We ran GGA-PBEsol on a (110)-oriented FeCo<sub>4</sub>Al<sub>3</sub> surface (space group P4/mmm, no. 123) (film 4.0 angstroms in thickness) and found that its surface energy γ is 2.47 J/m^2.
When the (10-10) facet of Ta<sub>2</sub>C (ditantalum carbide) (space group P-31m, no. 162) (film 17.1 angstroms in thickness) is calculated with r2SCAN+SOC (remark: doubtful: it includes the strain energy of another functional's geometry), the surface energy γ is 3.53 J/m^2.